Q: What does DFT (r2SCAN) give for InHf<sub>4</sub>N<sub>2</sub>S in P-6m2?
A: The calculated bandgap is 0.00 eV.

Task: estimate the DFT (r2SCAN) result for Ba2CuZnSb2F14 in C2/c.
Answer: volume 15.2 Å3/atom